DFT results

We ran r2SCAN meta-GGA on Ca6ZrSe8 (Fm-3m) (-1.5% biaxial strain in the (001) plane) and found that its frequency of the lowest Γ-point optical mode (negative values denote imaginary frequencies) is 76.36 cm⁻¹.
We ran DFT (PBEsol) on NbVCu8 (Cmmm) and found that its average DOS within approximately ±0.2 eV of the Fermi level is 0.559 states/eV per atom, its Voigt–Reuss–Hill shear modulus is 61.63 GPa, its isotropic Young's modulus in the Voigt–Reuss–Hill (VRH) scheme is 165.2 GPa, its Poisson's ratio from the Hill-averaged bulk and shear moduli is 0.340, its longitudinal sound velocity vl (polycrystalline) is 5.335 km/s and its S-wave velocity of the polycrystalline material is 2.625 km/s.
When Ti2Cd (I4/mmm) (on the lattice of Ti2Ir) is calculated with DFT (PBEsol), the average DOS within approximately ±0.2 eV of the Fermi level is 0.971 states/eV per atom and the ⟨vF⟩ is 2.868 10⁵ m/s.
When AuZnV6 (No. 200) is calculated with MACE-MPA-0 (machine-learned potential), the incompressibility is 135 GPa.
When BiLi2NaBr6 (No. 148) (under biaxial strain of +2.25% in the (0001) plane) is calculated with r2SCAN+SOC, the E(ε) − E(0) is 3.467 meV/atom and the half-trace of the in-plane stress tensor (compression negative) is 0.812 GPa.
We ran PET-OMat-S (machine-learned potential) on MgSrSb (No. 139) and found that its second-order elastic constant C44 is 22.10 GPa, its Poisson's ratio from the Hill-averaged bulk and shear moduli is 0.227, its longitudinal sound velocity vl (polycrystalline) is 4.089 km/s, its S-wave velocity of the polycrystalline material is 2.430 km/s and its elastic-constant Debye temperature TD is 257.9 K.
When Hg2Pb4S3Se3 (No. 12) is calculated with r2SCAN meta-GGA (remark: without LO-TO splitting), the highest-frequency Γ mode without LO–TO splitting is 202 cm⁻¹.
When PdCu2Ir2 (No. 166) is calculated with PET-OMat-S (machine-learned potential), the Voigt–Reuss–Hill shear modulus is 95.55 GPa, the isotropic Young's modulus in the Voigt–Reuss–Hill (VRH) scheme is 249.2 GPa, the second-order elastic constant C11 is 389.3 GPa, the second-order elastic constant C12 is 144.5 GPa, the second-order elastic constant C13 is 126.1 GPa and the second-order elastic constant C33 is 339.3 GPa.
We ran r2SCAN+D3(BJ) on wurtzite-derived Mg2PN3 and found that its frequency of the lowest Γ-point optical mode (negative values denote imaginary frequencies) is 243.4 cm⁻¹, its average high-frequency dielectric constant is 3.957 and its direction-averaged n(0) is 1.989.
When Pb4CGe3 (No. 115) (under biaxial strain of -1.5% in the (001) plane) is calculated with r2SCAN meta-GGA, the strain perpendicular to the (001) plane is 1.694 %.
We ran LDA+U on Fe2ZrSi2 (No. 139) (in the GdFe2Si2 lattice) and found that its average DOS within approximately ±0.2 eV of the Fermi level is 0.738 states/eV per atom.
We ran DFT (PBEsol) on Cd3SbBr2Cl (No. 6) and found that its heat of formation is -0.62 eV/atom.